formula  symmetry  system  method  remark  result  experiment
hafnium ditelluride (HfTe2)  P6_3mc, No. 186  -1.6% isotropic strain within the (0001) plane  rev-vdW-DF2  -  DOS within ~0.2 eV of EF 0.316 states/eV per atom; strain-induced change in total energy 3.488 meV atom⁻¹; average in-plane stress (σxx + σyy)/2 (tensile > 0) -1.264 GPa  -
Ca2FeIr4Ge3  P-4m2  -  DFT (r2SCAN)  -  DOS within ~0.2 eV of EF 0.477 states/eV per atom; spin polarisation in the vicinity of the Fermi level -27.99 %; largest on-site spin moment 3.177 μB  -
Au2Mn  I4/mmm, No. 139  -  PBEsol+SOC  -  DOS within ~0.2 eV of EF 0.314 states/eV per atom; largest on-site spin moment 3.748 μB; maximum absolute site-resolved orbital moment m_orb 0.014 μB  ordered moment 3.04 μB (tetragonal, for Mn, 290 K)
Ni2PtGe4  R-3m, No. 166  -  optPBE-vdW  -  DOS within ~0.2 eV of EF 0.380 states/eV per atom  -
SnAlZn2Co2  Amm2, No. 38  -  r2SCAN-L  -  DOS within ~0.2 eV of EF 0.512 states/eV per atom  -
NiCaSi2  Cmcm, No. 63  -  TM  -  DOS within ~0.2 eV of EF 0.404 states/eV per atom  -
RhZnSi2  Pmmn, No. 59  -  DFT (PBEsol)  -  DOS within ~0.2 eV of EF 0.302 states/eV per atom; Hill shear modulus 40.42 GPa; Young's modulus (Voigt–Reuss–Hill average) 110.8 GPa; ν_VRH 0.371; polycrystalline longitudinal sound velocity 5.507 km/s; polycrystalline transverse sound velocity 2.493 km/s  -
NiPdSi  P4/nmm, No. 129  -  hybrid DFT (HSE06)  -  DOS within ~0.2 eV of EF 0.109 states/eV per atom; Hill shear modulus 81.39 GPa; Young's modulus (Voigt–Reuss–Hill average) 215.4 GPa; single-crystal elastic constant C11 257.6 GPa; single-crystal elastic constant C12 178.4 GPa; single-crystal elastic constant C13 150.5 GPa  -
TiSrH4  R-3m, No. 166  under 4 GPa pressure  WC  -  DOS within ~0.2 eV of EF 0.339 states/eV per atom  -
CrNb3C3  R3m, No. 160  +1.5% isotropic strain within the (0001) plane  DFT (PBEsol)  -  DOS within ~0.2 eV of EF 0.371 states/eV per atom; strain-induced change in total energy 8.939 meV atom⁻¹; average in-plane stress (σxx + σyy)/2 (tensile > 0) 8.208 GPa  -
In4BaAs2  C2/m, No. 12  -  hybrid DFT (HSE06)  -  DOS within ~0.2 eV of EF 0.340 states/eV per atom  -
Cu5NiCo  Cm, No. 8  -  DFT (PBEsol)  -  DOS within ~0.2 eV of EF 0.769 states/eV per atom; spin polarisation in the vicinity of the Fermi level -39.43 %; largest on-site spin moment 1.439 μB  -
CuCa4O5  I4/m, No. 87  -  BEEF-vdW  -  DOS within ~0.2 eV of EF 0.357 states/eV per atom; spin polarisation in the vicinity of the Fermi level -99.70 %; largest on-site spin moment 0.541 μB  -
MoTaN  P4/nmm, No. 129  +1% uniaxial strain parallel to [001]  DFT (PBEsol)  -  DOS within ~0.2 eV of EF 0.261 states/eV per atom; strain-induced change in total energy 1.623 meV atom⁻¹; stress along the uniaxial loading direction (positive for tension) 4.523 GPa  -
SnCu2STe2  P3m1, No. 156  -  LDA (VWN)  doubtful  DOS within ~0.2 eV of EF 0.609 states/eV per atom  -
TiMoFe2As4  Pm  on the lattice of CrMoFe2As4  DFT (r2SCAN)  -  DOS within ~0.2 eV of EF 0.411 states/eV per atom; spin polarisation in the vicinity of the Fermi level -0.13 %; largest on-site spin moment 2.735 μB  -